Simulation summary

1. Mn2CuGe (space group P4/mmm): HSE06 (remark: doubtful: it relaxed to a cell whose proportions differ from the given one's by over 8%) formation energy per atom -0.10 eV/atom
2. PbSbO2Br (space group Cmcm, No. 63): LDA formation energy per atom -1.39 eV/atom